With DFT-PBEsol, we obtain for Ir3 Mg1 V2 [P4/mmm] a B0 of 216 GPa.

Calculations on Br6 Cs2 V1 [Fm3̄m] with DFT (r2SCAN) yield a lattice parameter a of 10.74 Å.

Calculations on the (010) surface of Sr2SiO4 [Fddd] (7.6 Å film) with hybrid DFT (HSE06) yield a calculated bandgap of 3.6 eV.

Calculations on I1 K1 O3 [P2₁/m] with vdW-DF2 yield a calculated minimum direct band gap of 3.021 eV. In the lab, I1 K1 O3 (P1) shows an optical gap of 4.02 eV (single crystal, 298 K, optical absorption edge).

With EAM (force field), we obtain for Co1 Ni2 Pd1 [P4/mmm] an isotropic shear modulus μ (Hill approximation) of 55.68 GPa, a VRH-averaged elastic modulus E of 149.3 GPa, a second-order elastic constant C11 of 255.0 GPa, a second-order elastic constant C12 of 85.67 GPa, a second-order elastic constant C13 of 136.8 GPa and a second-order elastic constant C33 of 181.7 GPa.

Calculations on the (110) facet of In2 Ni1 Pd1 [Fm3̄m] (6.8 Å slab) with DFT (r2SCAN) yield an E_vac − EF of 4.5 eV.

Calculations on the (110) facet of In2 Pt5 [Cccm] (11.9 Å slab) with hybrid DFT (HSE06) yield an E_vac − EF of 4.8 eV.

Calculations on the (001) facet of I1 O5 Sr2 [C2] (16.9 Å slab) with vdW-DF2 yield an E_vac − EF of 3.5 eV.

With DFT-PBEsol, we obtain for neutral V_Ga (next to 1 N) in As4 Ga5 N1 [Imm2] (30-atom host supercell, chemical potentials taken from the elemental phases) a ΔEf of 3.0 eV.

With hybrid DFT (HSE06), we obtain for neutral Ca_Y in Ca1 S1 Se1 Y1 [R3m] (cell size N_atoms = 28) a density of states within about 0.4 eV of the Fermi energy of 0.290 states/eV per atom.

Calculations on the (110) facet of Au2 Bi1 Mg1 [P4/mmm] (7.3 Å slab) with BEEF-vdW yield an E_vac − EF of 4.4 eV.

With HSE12s, we obtain for the (311) facet of Ba1 Bi3 [Pm3̄m] (6.1 Å slab) a calculated bandgap of 0.0 eV.

With DFT (LDA), we obtain for the (101) facet of Mg3 Zr4 [I4/mmm] (9.1 Å slab) a density of states within about 0.2 eV of the Fermi energy of 1.101 states/eV per atom.

Calculations on the (010) facet of Ag1 Pd1 S4 [P2/c] (7.7 Å slab) with DFT-PBEsol yield an E_vac − EF of 5.2 eV.

With r²SCAN+rVV10, we obtain for the (010) facet of K1 Li2 Sb1 [Pmmn] (14.0 Å slab) a calculated minimum direct band gap of 1.353 eV.

Calculations on ordered Cd₀.₂₅Zn₀.₇₅S₀.₅Se₀.₅ [Amm2] with PET-OMat-S (machine-learned potential) yield a B0 of 57 GPa.

With DFT-PBEsol, we obtain for the (001) facet of Ag4 As2 Ba1 [P4₂/mnm] (6.4 Å slab) a density of states within about 0.2 eV of the Fermi energy of 0.324 states/eV per atom.

With MACE-MPA-0+D3(BJ) (machine-learned potential), we obtain for neutral V_Cs in Cs2 H4 Pt1 [P4₂/mnm] (28-atom host supercell, chemical potentials taken from the elemental phases) a ΔEf of 2.1 eV.

With DD-PBE0, we obtain for Pd substituting for Na in NaAlPb2O6 [R3] (1 in 4) (remark: doubtful: the moment doesn't fit the electron count, so bands are partly filled on this k-mesh) a calculated width of the largest electronic gap close to EF of 0.618 eV, a calculated highest occupied to lowest unoccupied eigenvalue gap of 0.000 eV, a total spin moment ms of the cell of 2 μB and a maximum local spin moment of 1.340 μB.

With DFT-PBEsol, we obtain for the (101̄1) facet of Bi2 Ca1 Sn2 [R3̄m] (7.7 Å slab) (remark: doubtful) a density of states within about 0.2 eV of the Fermi energy of 0.457 states/eV per atom.

Calculations on CoPdNi4 [P4mm] with DFT-PBEsol yield an atomic volume of 11 A^3/atom.

Calculations on neutral Ga_As in ordered Ga₀.₂₅Al₀.₇₅P₀.₇₅As₀.₂₅ [Amm2] (cell size N_atoms = 32) with mBJ (remark: doubtful: the moment doesn't fit the electron count, so bands are partly filled on this k-mesh) yield a total spin moment ms of the cell of 1.333 μB and a maximum local spin moment of 0.248 μB.

Calculations on a (100) film of CaRuP (about 12 Å thick (on the ordered crystal's own axes), with Mg for the outermost Ca) with DFT (r2SCAN) yield a density of states within about 0.2 eV of the Fermi energy of 0.629 states/eV per atom.

With DFT (r2SCAN), we obtain for In1 Mg2 Y3 [P3̄m1] a lattice parameter a of 5.346 Å and a c-axis lattice parameter of 6.557 Å.